NbB2 [P6/mmm], O trapped at a vacancy of Nb, O next to 2 B, including the vacancy's formation, O taken from H2O with release of H2, removed Nb referred to the pure element
functional: RPBE on rescaled r²SCAN geometries
remark: not checked against measurements; the real crystal is probably full of vacancies, unlike this ideal one
heat of solution without zero-point correction: 4.51 eV
energy of dissolution (r2SCAN ZPVE included): 4.34 eV

W2C [P-31m, no. 162], one N atom captured by the W monovacancy, relative to the vacancy-free host, N adjacent to 5 W and 2 C, NH3 as N source and H2 as by-product, pure W as reservoir for the removed W
functional: RPBE on rescaled r²SCAN geometries
remark: not checked against measurements
heat of solution without zero-point correction: 2.66 eV
energy of dissolution (r2SCAN ZPVE included): 2.26 eV

Rh interstitial in a-GeSe2, charge state +3, EF at midgap, averaged over the lowest-energy site of each cell
functional: PBEsol on r²SCAN geometries
remark: not checked against measurements; a learned potential made the glass; the guest binds to a flaw of the glass in some cells; the glass settled further in some cells; charge or spin leaves the guest in some cells
solution energy relative to bulk Rh: 1.72 eV
solution energy relative to a free rhodium atom: -4.95 eV

Mo3Al [Pm-3n], C trapped at a vacancy of Al, C next to 6 Mo, including the vacancy's formation, C taken from CH4 with release of H2, removed Al referred to the pure element
functional: RPBE on rescaled r²SCAN geometries
remark: not checked against measurements
heat of solution without zero-point correction: 5.59 eV
energy of dissolution (r2SCAN ZPVE included): 4.99 eV

Ni3Si [Pm-3m, no. 221], point defect Be(Si), element-rich limits at μi = μi(pure element) or where a vacancy formation energy reaches zero, other compounds neglected
functional: optB86b-vdW on r²SCAN geometries
remark: not checked against measurements
solution energy of Be under Ni-rich conditions, relative to bulk Be: -0.63 eV
solution energy of Be under Si-rich conditions, relative to bulk Be: 1.18 eV

RhSi [Pnma, no. 62], point defect He(i), lowest-energy site, He coordinated by 4 Si and 5 Rh, relative to He gas
functional: RPBE on rescaled r²SCAN geometries
remark: not checked against measurements
heat of solution without zero-point correction: 3.76 eV
energy of dissolution (r2SCAN ZPVE included): 3.89 eV

Ni interstitial in a-HfAl2O5, charge state +3, EF at midgap, averaged over the lowest-energy site of each cell
functional: r²SCAN+rVV10 on r²SCAN geometries
remark: not checked against measurements; a learned potential made the glass; the glass settled further in some cells
solution energy relative to bulk Ni: 2.84 eV
solution energy relative to a free nickel atom: -2.01 eV

MoP [P-6m2], Ga on Mo's site, rich limits set by the pure elements or spontaneous vacancies, ignoring other compounds
functional: PBEsol on r²SCAN geometries
remark: not checked against measurements
solution energy of Ga under Mo-rich conditions, relative to bulk Ga: 3.53 eV
solution energy of Ga under P-rich conditions, relative to bulk Ga: 2.00 eV

NiSi [Pnma, no. 62], point defect Rh(Ni), element-rich limits at μi = μi(pure element) or where a vacancy formation energy reaches zero, other compounds neglected
functional: r²SCAN
remark: not checked against measurements
solution energy of Rh under Ni-rich conditions, relative to bulk Rh: -0.68 eV
solution energy of Rh under Si-rich conditions, relative to bulk Rh: -1.63 eV

Al3Nb [I4/mmm, no. 139], point defect Cu(Nb)
functional: RPBE on r²SCAN geometries
remark: not checked against measurements
defect formation energy of dissolved Cu, chemical potentials fixed by bulk Cu and bulk Nb: 2.15 eV

Mo2N [I41/amd, no. 141], point defect Bi(N)
functional: optB86b-vdW on r²SCAN geometries
remark: not checked against measurements; the host's order may not be its lowest; the perfect host can distort, which makes this less sure
solution energy of Bi relative to bulk Bi and N2: 10.42 eV

TiN [Fm-3m], Ir on Ti's site, rich limits set by the pure elements or spontaneous vacancies, ignoring other compounds
functional: r²SCAN
remark: not checked against measurements
solution energy of Ir under Ti-rich conditions, relative to bulk Ir: 5.79 eV
solution energy of Ir under N-rich conditions, relative to bulk Ir: 3.58 eV

Ru interstitial in a-TiSi2O6, charge state -1, EF at midgap, averaged over the lowest-energy site of each cell
functional: DD-PBE0 on r²SCAN geometries
remark: not checked against measurements; a learned potential made the glass
solution energy relative to a free ruthenium atom: 0.51 eV

WN [Pm-3m, no. 221], point defect Sb(W)
functional: PBEsol on r²SCAN geometries
remark: not checked against measurements
defect formation energy of dissolved Sb, chemical potentials fixed by bulk Sb and bulk W: 4.90 eV

ZrC [Fm-3m], interstitial Zn
functional: PBEsol on r²SCAN geometries
remark: not checked against measurements
solution energy of Zn relative to bulk Zn: 5.69 eV

Ta2AlC [P63/mmc], Bi on Al's site
functional: PBEsol on r²SCAN geometries
remark: not checked against measurements; may not be converged with the cell's size
defect formation energy of dissolved Bi, chemical potentials fixed by bulk Bi and bulk Al: 1.76 eV